Computed values

DFT-PBEsol predicts that orthorhombic MgNiGe₂ (#63) has an E_f of -0.23 eV atom⁻¹.
DFT-HSE06 predicts that tetragonal strontium aluminum tantalate (Sr₂AlTaO₆) (#123) (relaxed from P4/mmm polymorph 2) has an E_f of -3.16 eV atom⁻¹.
MS-PBEl predicts that CaIrGa6 (P4/mmm) has an E_f of -0.42 eV atom⁻¹.
DFT-r2SCAN gives trigonal Ag₃In₂ (#164) an E_f of -0.03 eV atom⁻¹.
PET-OMat-S (machine-learned potential) predicts that cubic BaAu₄Sn (#216) has an E_f of -0.39 eV atom⁻¹.
DFT-HSE06 gives HfNbInC (P-3m1) an E_f of -0.70 eV atom⁻¹.
DFT-HSE06 predicts that Sc4As2PSe (P4/mmm) has an E_f of -1.71 eV atom⁻¹.
N12 gives alpha2-trititanium aluminide an E_f of -0.28 eV atom⁻¹. Experiment gives Ti3Al (P63/mmc) a formation enthalpy of -100.4 kJ/mol (300 K).
DFT-PBEsol predicts that hexagonal Zn₂CoSn (#194) has an E_f of -0.03 eV atom⁻¹.
MS1 predicts that tetragonal Ti₄MoIr₃ (#139) has an E_f of -0.85 eV atom⁻¹.
rSCAN predicts that cubic lanthanum gallate (LaGaO₃) (#221) has an E_f of -2.92 eV atom⁻¹.
vdW-DF-cx gives monoclinic HfPt₂S₆ (#12) (remark: doubtful: it includes the strain energy of another functional's geometry) an E_f of -0.99 eV atom⁻¹.